Calculated properties

crystal  space group  system  measured  theory  remark  result
MoPd₂Ag  P4/mmm, No. 123  at a pressure of 16 GPa  -  PBEsol  -  density of states within about 0.2 eV of the Fermi energy 1.118 states/eV per atom; average Fermi velocity 2.714 10⁵ m/s; spin polarisation in the vicinity of the Fermi level 32.42 %; largest local magnetic moment (spin contribution) 1.770 Bohr magnetons
HfTiSSe2Te  Pm  +6.75% shear strain between [001] and [010]  -  SCAN+rVV10  doubtful: the cells may differ in a second way, such as a distortion that only some of them made, so their differences needn't come from the stated change  density of states within about 0.2 eV of the Fermi energy 0.082 states/eV per atom
TaB  Cmcm  -  -  HSE06  -  density of states within about 0.2 eV of the Fermi energy 0.182 states/eV per atom; average Fermi velocity 7.579 10⁵ m/s
NiCu₆  C2/m, No. 12  [010] axis strained uniaxially by -0.75%  -  HSE12  -  density of states within about 0.2 eV of the Fermi energy 0.257 states/eV per atom; E_strain 0.214 meV per atom; σ_uniaxial (tensile > 0) -0.690 GPa
WRuNi₂Ge₂  P4mm, No. 99  -  -  HISS  -  density of states within about 0.2 eV of the Fermi energy 0.140 states/eV per atom; spin polarisation in the vicinity of the Fermi level 28.48 %; largest local magnetic moment (spin contribution) 1.331 Bohr magnetons
TbRu₂CP  Cmcm, No. 63  -  -  r2SCAN  -  density of states within about 0.2 eV of the Fermi energy 0.417 states/eV per atom; spin polarisation in the vicinity of the Fermi level -29.41 %; largest local magnetic moment (spin contribution) 5.859 Bohr magnetons
ReW₂S₂Se₄  P3m1, No. 156  -  -  rev-vdW-DF2  -  density of states within about 0.2 eV of the Fermi energy 0.310 states/eV per atom
Ba₂Au₂Zn  C2/m, No. 12  (001)-plane biaxial strain: +1.6%  -  r2SCAN+SOC  -  density of states within about 0.2 eV of the Fermi energy 0.668 states/eV per atom
bcc iron  Im3̄m, No. 229  [111] axis strained uniaxially by -0.8%  unstrained Fe (Im-3m): ordered moment 2.18 μB (for Fe, net of 3d and 4s parts, neutron diffraction)  MVS  -  density of states within about 0.2 eV of the Fermi energy 0.617 states/eV per atom; average Fermi velocity 5.051 10⁵ m/s; spin polarisation in the vicinity of the Fermi level -62.93 %; largest local magnetic moment (spin contribution) 2.671 Bohr magnetons
ScAgZnAl  F4̄3m, No. 216  constrained to the ScCuZnAl lattice  -  r2SCAN+rVV10  -  density of states within about 0.2 eV of the Fermi energy 0.262 states/eV per atom; average Fermi velocity 8.768 10⁵ m/s
Y5P4Sb  R-3m  -1.5% biaxial strain in the (10-10) plane  -  v2-sregTM  -  density of states within about 0.2 eV of the Fermi energy 0.151 states/eV per atom
NiNb  Pm-3m  -  -  mBEEF  -  density of states within about 0.2 eV of the Fermi energy 1.383 states/eV per atom; average Fermi velocity 3.409 10⁵ m/s
Ti2FeCoSb2  R3m  -  -  BEEF-vdW  -  density of states within about 0.2 eV of the Fermi energy 0.878 states/eV per atom; spin polarisation in the vicinity of the Fermi level -61.25 %; largest local magnetic moment (spin contribution) 1.132 Bohr magnetons
Ce2Co2SiGeH2  P4mm  -  -  PBEsol+SOC  -  density of states within about 0.2 eV of the Fermi energy 1.416 states/eV per atom
YPt2Sn2  I4/mmm  -  -  v2-sregTM  -  density of states within about 0.2 eV of the Fermi energy 0.500 states/eV per atom
NbSnSe4  -  sheet, +2% biaxial strain in its plane  -  r2SCAN  -  density of states within about 0.2 eV of the Fermi energy 0.478 states/eV per atom; E_strain 6.999 meV per atom; average in-plane stress (tensile positive) 1.285 N/m